Calculations on SrTi3O7 (P21/m, no. 11) with r²SCAN0 yield an onset of strong absorption (10 per μm) of 5.860 eV, a reflectance at 589 nm of 12.29 %, a refractive index at 589 nm of 2.080, an extinction coefficient at 589 nm of 0.000, a refractive index at 193 nm of 3.095 and an extinction coefficient at 193 nm of 0.791.
Calculations on AlGa7Ge4O20 (P2, no. 3) with hybrid DFT (HSE06) yield an onset of strong absorption (10 per μm) of 5.834 eV, a reflectance at 589 nm of 7.142 %, a refractive index at 589 nm of 1.729, an extinction coefficient at 589 nm of 0.000, a refractive index at 193 nm of 1.996 and an extinction coefficient at 193 nm of 0.203.
With DFT-PBEsol, we obtain for LaSbO4 (C2/c, no. 15) an onset of strong absorption (10 per μm) of 3.675 eV, a reflectance at 589 nm of 14.84 %, a refractive index at 589 nm of 2.253, an extinction coefficient at 589 nm of 0.000, a refractive index at 193 nm of 2.564 and an extinction coefficient at 193 nm of 0.757.
Calculations on CdAl4Sb4Se (Cm, no. 8) with DFT-PBEsol yield an onset of strong absorption (10 per μm) of 2.103 eV, a reflectance at 589 nm of 41.13 %, a refractive index at 589 nm of 4.525, an extinction coefficient at 589 nm of 0.470, a refractive index at 193 nm of 0.890 and an extinction coefficient at 193 nm of 2.074.
Calculations on Te2SeSO8 (Cm, no. 8) with DSH yield an onset of strong absorption (10 per μm) of 5.226 eV, a reflectance at 589 nm of 10.99 %, a refractive index at 589 nm of 1.992, an extinction coefficient at 589 nm of 0.000, a refractive index at 193 nm of 2.285 and an extinction coefficient at 193 nm of 0.881.
With DFT (r2SCAN), we obtain for Sr2Sc2Ag2Te3Se3 (Amm2, no. 38) an onset of strong absorption (10 per μm) of 2.012 eV, a reflectance at 589 nm of 33.78 %, a refractive index at 589 nm of 3.654, an extinction coefficient at 589 nm of 0.643, a refractive index at 193 nm of 1.791 and an extinction coefficient at 193 nm of 1.809.
With hybrid DFT (HSE06), we obtain for BiGa2AlN4 (Ama2) an onset of strong absorption (10 per μm) of 2.351 eV, a reflectance at 589 nm of 26.26 %, a refractive index at 589 nm of 3.098, an extinction coefficient at 589 nm of 0.108, a refractive index at 193 nm of 2.799 and an extinction coefficient at 193 nm of 1.540.
Calculations on Ag2Zn2TeO6 (C2/m, no. 12) with EV93 yield an onset of strong absorption (10 per μm) of 3.647 eV, a reflectance at 589 nm of 13.42 %, a refractive index at 589 nm of 2.156, an extinction coefficient at 589 nm of 0.024, a refractive index at 193 nm of 1.762 and an extinction coefficient at 193 nm of 0.916.
Calculations on ZnAlNO (Pca21, no. 29) with hybrid DFT (HSE06) yield an onset of strong absorption (10 per μm) of 4.762 eV, a reflectance at 589 nm of 10.61 %, a refractive index at 589 nm of 1.966, an extinction coefficient at 589 nm of 0.000, a refractive index at 193 nm of 2.211 and an extinction coefficient at 193 nm of 0.340.
Calculations on BiSbOS2 (Cmc21, no. 36) with GW (G₀W₀@r²SCAN) yield an onset of strong absorption (10 per μm) of 2.561 eV, a reflectance at 589 nm of 31.95 %, a refractive index at 589 nm of 3.595, an extinction coefficient at 589 nm of 0.134, a refractive index at 193 nm of 1.497 and an extinction coefficient at 193 nm of 2.257.
Calculations on Ir4BiSb3Se4 (R3) with DFT (r2SCAN) yield an onset of strong absorption (10 per μm) of 1.766 eV, a reflectance at 589 nm of 50.19 %, a refractive index at 589 nm of 5.481, an extinction coefficient at 589 nm of 1.420, a refractive index at 193 nm of 1.780 and an extinction coefficient at 193 nm of 2.443.
Calculations on K3Na3Cd3SnPb2S12 (C2) with hybrid DFT (HSE06) yield an onset of strong absorption (10 per μm) of 2.857 eV, a reflectance at 589 nm of 16.95 %, a refractive index at 589 nm of 2.400, an extinction coefficient at 589 nm of 0.000, a refractive index at 193 nm of 2.163 and an extinction coefficient at 193 nm of 1.444.
With DFT (r2SCAN), we obtain for AgLiCdSiSe4 (I-4, no. 82) an onset of strong absorption (10 per μm) of 2.791 eV, a reflectance at 589 nm of 22.23 %, a refractive index at 589 nm of 2.776, an extinction coefficient at 589 nm of 0.139, a refractive index at 193 nm of 2.304 and an extinction coefficient at 193 nm of 1.489.
Calculations on IrAsSe (P213, no. 198) with SCAN0 yield an onset of strong absorption (10 per μm) of 3.557 eV, a reflectance at 589 nm of 32.86 %, a refractive index at 589 nm of 3.686, an extinction coefficient at 589 nm of 0.000, a refractive index at 193 nm of 2.761 and an extinction coefficient at 193 nm of 3.078.
Calculations on BeZn4Te5 (Cm, no. 8) with DFT (r2SCAN) yield an onset of strong absorption (10 per μm) of 2.989 eV, a reflectance at 589 nm of 26.41 %, a refractive index at 589 nm of 3.115, an extinction coefficient at 589 nm of 0.003, a refractive index at 193 nm of 1.605 and an extinction coefficient at 193 nm of 2.547.
With HLE17, we obtain for Mg3V2O8 (R-3m, no. 166) an onset of strong absorption (10 per μm) of 3.470 eV, a reflectance at 589 nm of 14.85 %, a refractive index at 589 nm of 2.254, an extinction coefficient at 589 nm of 0.000, a refractive index at 193 nm of 1.736 and an extinction coefficient at 193 nm of 0.922.
With DD-RSH-CAM, we obtain for CsRbCa2As2 (P4mm) an onset of strong absorption (10 per μm) of 2.970 eV, a reflectance at 589 nm of 19.70 %, a refractive index at 589 nm of 2.596, an extinction coefficient at 589 nm of 0.000, a refractive index at 193 nm of 0.904 and an extinction coefficient at 193 nm of 1.501.
With DFT-PBEsol, we obtain for CsHg2TlTeSe3 (P1, no. 1) an onset of strong absorption (10 per μm) of 1.746 eV, a reflectance at 589 nm of 34.50 %, a refractive index at 589 nm of 3.365, an extinction coefficient at 589 nm of 1.223, a refractive index at 193 nm of 1.509 and an extinction coefficient at 193 nm of 1.609.
With GW (G₀W₀@r²SCAN), we obtain for Mg4Ag2InGaS8 (Amm2, no. 38) an onset of strong absorption (10 per μm) of 4.325 eV, a reflectance at 589 nm of 14.18 %, a refractive index at 589 nm of 2.208, an extinction coefficient at 589 nm of 0.000, a refractive index at 193 nm of 2.636 and an extinction coefficient at 193 nm of 0.986.
With DFT-PBEsol, we obtain for InAlGa3Sb5 (Cm, no. 8) an onset of strong absorption (10 per μm) of 1.370 eV, a reflectance at 589 nm of 43.99 %, a refractive index at 589 nm of 4.132, a refractive index at 193 nm of 0.685 and an extinction coefficient at 193 nm of 2.137.
With DD-r²SCANH, we obtain for Ba3SiS5 (P-43m) an onset of strong absorption (10 per μm) of 4.977 eV, a reflectance at 589 nm of 11.58 %, a refractive index at 589 nm of 2.032, an extinction coefficient at 589 nm of 0.000, a refractive index at 193 nm of 2.466 and an extinction coefficient at 193 nm of 0.564.
With DFT (r2SCAN), we obtain for ullmannite-type IrBiSe an onset of strong absorption (10 per μm) of 1.397 eV, a reflectance at 589 nm of 54.19 %, a refractive index at 589 nm of 4.685, an extinction coefficient at 589 nm of 2.930, a refractive index at 193 nm of 1.536 and an extinction coefficient at 193 nm of 2.444.
With DFT-PBEsol, we obtain for Ca9Te2SeC9 (P-62m, no. 189) an onset of strong absorption (10 per μm) of 1.911 eV, a reflectance at 589 nm of 32.29 %, a refractive index at 589 nm of 3.286, an extinction coefficient at 589 nm of 1.020, a refractive index at 193 nm of 1.927 and an extinction coefficient at 193 nm of 1.650.
Calculations on Al2SeSTe (Cc, no. 9) with DFT-PBEsol yield an onset of strong absorption (10 per μm) of 2.760 eV, a reflectance at 589 nm of 24.60 %, a refractive index at 589 nm of 2.968, an extinction coefficient at 589 nm of 0.000, a refractive index at 193 nm of 1.941 and an extinction coefficient at 193 nm of 2.133.
With r²SCAN0, we obtain for CaH4O2Br2 (C2/m, no. 12) an onset of strong absorption (10 per μm) of 7.664 eV, a reflectance at 589 nm of 4.920 %, a refractive index at 589 nm of 1.570, an extinction coefficient at 589 nm of 0.000, a refractive index at 193 nm of 1.798 and an extinction coefficient at 193 nm of 0.000.
Calculations on Li5CuO4 (C2/m, no. 12) with evGW@r²SCAN yield an onset of strong absorption (10 per μm) of 5.063 eV, a reflectance at 589 nm of 8.713 %, a refractive index at 589 nm of 1.838, an extinction coefficient at 589 nm of 0.000, a refractive index at 193 nm of 1.528 and an extinction coefficient at 193 nm of 0.483.
Calculations on Pb(Mo) (site 1 of 2) in beta-MgMoO4 (1 in 4) with HLE17 yield an onset of strong absorption (10 per μm) of 3.746 eV, a reflectance at 589 nm of 13.26 %, a refractive index at 589 nm of 2.145, an extinction coefficient at 589 nm of 0.015, a refractive index at 193 nm of 1.879 and an extinction coefficient at 193 nm of 0.756.
Calculations on SiC (P3m1, no. 156) with LAK yield an onset of strong absorption (10 per μm) of 5.511 eV, a reflectance at 589 nm of 18.77 %, a refractive index at 589 nm of 2.529, an extinction coefficient at 589 nm of 0.000, a refractive index at 193 nm of 3.767 and an extinction coefficient at 193 nm of 0.715. Experimentally, SiC (hexagonal (moissanite), P63mc) has a refractive index of 2.65 (single crystal).
With evGW0@PBEsol, we obtain for FeSi-type OsSi (P213, no. 198) an onset of strong absorption (10 per μm) of 1.387 eV, a reflectance at 589 nm of 44.36 %, a refractive index at 589 nm of 4.774, an extinction coefficient at 589 nm of 0.991, a refractive index at 193 nm of 3.452 and an extinction coefficient at 193 nm of 2.020.
Calculations on CuAg3Hg2Si2Se4Te4 (C2, no. 5) with DFT (r2SCAN) yield an onset of strong absorption (10 per μm) of 1.634 eV, a reflectance at 589 nm of 33.63 %, a refractive index at 589 nm of 3.314, an extinction coefficient at 589 nm of 1.166, a refractive index at 193 nm of 1.806 and an extinction coefficient at 193 nm of 1.806.
Calculations on HfTiSnS6 (Cm, no. 8) with TM yield an onset of strong absorption (10 per μm) of 1.496 eV, a reflectance at 589 nm of 36.94 %, a refractive index at 589 nm of 3.424, an extinction coefficient at 589 nm of 1.465, a refractive index at 193 nm of 2.188 and an extinction coefficient at 193 nm of 1.915.
Calculations on In2Sb4O8BrCl (I4/mmm, no. 139) with hybrid DFT (HSE06) yield an onset of strong absorption (10 per μm) of 3.787 eV, a reflectance at 589 nm of 17.42 %, a refractive index at 589 nm of 2.433, an extinction coefficient at 589 nm of 0.000, a refractive index at 193 nm of 2.735 and an extinction coefficient at 193 nm of 2.009.